MgFe2O4 [P2/c]
functional: r2SCAN meta-GGA
crystallographic density D_x: 4.57 g cm⁻³
decomposition energy (negative if stable): -22 meV per atom
crystal binding energy relative to isolated atoms: 5.28 eV/atom
experimental value: MgFe2O4 (spinel, Fd-3m): density = 4.52 g/cm³ (given as specific gravity)

K2GeAs2 [Ibam]
functional: r2SCAN meta-GGA
shear modulus: 11 GPa
elastic modulus: 28 GPa

Sr6O5S [C2/m]
functional: r2SCAN meta-GGA
crystallographic density D_x: 4.68 g cm⁻³
decomposition energy (negative if stable): 88 meV per atom
crystal binding energy relative to isolated atoms: 5.13 eV/atom

Cs2Pb2O3 [I2_13]
functional: HSE06 hybrid DFT
computed band gap: 2.5 eV

Ta4TeSe7S [P3m1]
functional: r2SCAN+D4
crystallographic density D_x: 6.80 g cm⁻³
decomposition energy (negative if stable): 197 meV per atom
Fermi-level density of states: 0.45 per eV per atom

Co2GaGe [Fm-3m]
functional: r2SCAN meta-GGA
bulk modulus B_0: 183 GPa

LuO(OH) [P2_1/m]
functional: r2SCAN meta-GGA
equilibrium crystal shape (ECS) elongation: 1.19
equilibrium morphology flatness: 1.96
fractional area of the dominant set of symmetry-equivalent faces on the Wulff polyhedron: 37 %
average surface energy γ_avg of the Wulff particle: 0.64 J/m²
formation energy of a 5-nanometer particle: -2.778 eV/atom
Wadell sphericity of the Wulff polyhedron: 0.82

Sc4GaS2 [Cmcm]
functional: r2SCAN meta-GGA
shear modulus: 49 GPa
elastic modulus: 125 GPa

LaBN2 [R-3c]
functional: r2SCAN+rVV10
bulk modulus B_0: 148 GPa

RbGaSe3 [C2/m]
functional: HSE06 hybrid DFT
computed direct gap E_g^dir: 2.32 eV

NH4AgAl2(NH3)F8 [P1]
functional: r2SCAN meta-GGA
crystallographic density D_x: 3.00 g cm⁻³
decomposition energy (negative if stable): 65 meV per atom
crystal binding energy relative to isolated atoms: 4.19 eV/atom

Al2VO5 [Cmcm]
functional: HSE06 hybrid DFT
E_form: -2.9 eV/atom